{"compound": "thermal ALD of Rh on Rh(211) from Rh(CH2CHCHCH2)Cp, then H2", "system": "doses: 10 Pa for 2 s then 100 Pa for 10 s, with 5 s purges", "method": "a mean-field microkinetic model on rev-vdW-DF2 (worse than guessing on published processes)", "remark": "this model missed its lab check; every site acts as a step edge in the model; the precursor already loosens a ligand as it lands; the model has no sink for the precursor's carbon, so any that stays limits growth; no growth of Rh, with solid C favoured; that may be false, as this functional puts deposition too far uphill", "net Rh growth per cycle (200 °C) [atoms/nm²]": 0.00}
{"compound": "a-Y2O3-coated a-SiO2", "system": "O atom (bonded to 2 Si at 1.63 to 1.64 Å with an angle of 120°; 1.3 Å into the amorphous SiO2 from the interface) in a stack", "method": "HSE06 hybrid DFT", "remark": "one small model of the interface", "intrinsic-atomic-orbital (IAO) charge of O (ground state) [e]": -0.91}
{"compound": "polar orthorhombic (Pca21) Hf0.5Zr0.5O2 with Cd on 6.25% of the cation sites and compensating vacancies on 3.12% of the O sites", "system": "stress-free, one quasi-random Hf15Zr15Cd2O62 cell, lowest unconstrained path found for polarization reversal in 32 formula units", "method": "DFT-LDA", "remark": "not checked against measurements", "switching barrier [meV per formula unit]": 30.1}
{"compound": "CoGa3", "space_group": "P4_2/mnm", "system": "r2SCAN-optimized geometry", "method": "LAK", "mean Fermi velocity [×10⁵ m/s]": 4.47}
{"compound": "reaction dmpd* + O* → CH3C(CH2)CHC(CH2)CH2* + OH* on Ru(10-15)", "system": "dmpd: 2,4-dimethylpentadienyl", "method": "RPBE//rev-vdW-DF2", "activation barrier from the separately adsorbed reactants [eV]": 2.05}
{"compound": "gaseous Zr(NMe2)4⁻", "system": "doublet, anion of: tetrakis(dimethylamido)zirconium (TDMAZ)", "method": "ωB97X-D3(BJ)", "remark": "the ion is at best metastable", "Zr-N distance (center to ligand) [Å]": 2.134, "smallest N-Zr-N angle [degrees]": 99, "largest N-Zr-N angle [degrees]": 122}
{"compound": "bare Ta(110) slab", "system": "O atom (in OH; bonded to H, and to 3 Ta of the surface) of reacted acetic acid (split into C2H3O (on Ta) and OH (on Ta)), adsorbate coverage of 0.81 per nm²", "method": "PBEsol ΔSCF on r²SCAN+rVV10 geometries", "remark": "not checked against measurements; other products may be lower", "core-level O 1s binding-energy shift (relative to O bonded to H and C in gaseous AcOH, after adding the adsorbate-free surface's work function) [eV]": -2.43}
{"compound": "the gas-phase reaction IrCp(chd) + H2 → IrH(chd) + CpH", "system": "chd: 1,3-cyclohexadiene", "method": "ωB97M(2)//PBE0-D3(BJ)", "remark": "not checked against measurements; the saddle lies below the separated products; oxidative addition wasn't searched", "activation enthalpy at 298 K (one step, from separated reactants) [kJ/mol]": 162.1}